Formula & Symmetry & Theory & Result \\
\hline
monoclinic ordered ScPdGa₀.₅Al₁.₅ & Cm, #8 & DFT-r2SCAN & mean atoms-in-molecules (AIM) charge on Sc 1.56 e; mean atoms-in-molecules (AIM) charge on Pd -2.77 e; mean atoms-in-molecules (AIM) charge on Ga -0.57 e; mean atoms-in-molecules (AIM) charge on Al 1.00 e \\
hexagonal Ni₉BaP₅ & P6₃/mmc, #194 & DFT-r2SCAN & mean atoms-in-molecules (AIM) charge on Ba 1.33 e; mean atoms-in-molecules (AIM) charge on Ni 0.09 e; mean atoms-in-molecules (AIM) charge on P -0.43 e \\
Ca2LaZn4 & Immm & DFT-r2SCAN & mean atoms-in-molecules (AIM) charge on Ca 1.31 e; mean atoms-in-molecules (AIM) charge on La 1.38 e; mean atoms-in-molecules (AIM) charge on Zn -1.00 e \\
rhombohedral SrZnSe₂O₈ & R3̄, #148 & DFT-r2SCAN & mean atoms-in-molecules (AIM) charge on Sr 1.72 e; mean atoms-in-molecules (AIM) charge on Zn 1.47 e; mean atoms-in-molecules (AIM) charge on Se 2.94 e; mean atoms-in-molecules (AIM) charge on O -1.13 e \\
tetragonal Zn₂CoTa & P4mm, #99 & DFT-r2SCAN & mean atoms-in-molecules (AIM) charge on Ta 0.73 e; mean atoms-in-molecules (AIM) charge on Co -0.48 e; mean atoms-in-molecules (AIM) charge on Zn -0.12 e \\
La2CoS & Cmcm & r2SCAN+rVV10 & mean atoms-in-molecules (AIM) charge on La 1.36 e; mean atoms-in-molecules (AIM) charge on Co -1.13 e; mean atoms-in-molecules (AIM) charge on S -1.59 e \\
FeB-type NiY & - & DFT-r2SCAN & mean atoms-in-molecules (AIM) charge on Y 1.49 e; mean atoms-in-molecules (AIM) charge on Ni -1.49 e \\
tetragonal Ga₂HfGe & I4/mmm, #139 & DFT-r2SCAN & mean atoms-in-molecules (AIM) charge on Hf 1.37 e; mean atoms-in-molecules (AIM) charge on Ga -0.26 e; mean atoms-in-molecules (AIM) charge on Ge -0.85 e \\